At the r2SCAN meta-GGA level, Ca3Ga2N4 (C2/m, no. 12) (at 300 K) shows a frequency below which heat is carried (50%) of 80 cm-1 and a frequency below which heat is carried (90%) of 225 cm-1. According to r2SCAN+U, Na3Mn2SbO6 (C2/m, no. 12) (at 600 K) has a frequency below which heat is carried (50%) of 71 cm-1 and a frequency below which heat is carried (90%) of 209 cm-1. According to r2SCAN+U, NiZrF6 (R-3, no. 148) (at 300 K) has a frequency below which heat is carried (50%) of 67 cm-1 and a frequency below which heat is carried (90%) of 197 cm-1. According to r2SCAN meta-GGA, rhombohedral LaAlO3 (R-3c) (at 300 K) has a frequency below which heat is carried (50%) of 208 cm-1 and a frequency below which heat is carried (90%) of 466 cm-1. At the r2SCAN+U level, Rb2NaMnF6 (I4/mmm, no. 139) (at 300 K) shows a frequency below which heat is carried (50%) of 55 cm-1 and a frequency below which heat is carried (90%) of 234 cm-1. According to r2SCAN meta-GGA, Ba2Zn2AsPO (Cm) (at 300 K) has a frequency below which heat is carried (50%) of 42 cm-1 and a frequency below which heat is carried (90%) of 97 cm-1. At the r2SCAN meta-GGA level, garnet-type Ca3In2Si3O12 (at 600 K) shows a frequency below which heat is carried (50%) of 62 cm-1 and a frequency below which heat is carried (90%) of 226 cm-1. At the r2SCAN meta-GGA level, ZnAu2O4 (I4_1/amd, no. 141) (at 300 K) shows a frequency below which heat is carried (50%) of 59 cm-1 and a frequency below which heat is carried (90%) of 157 cm-1.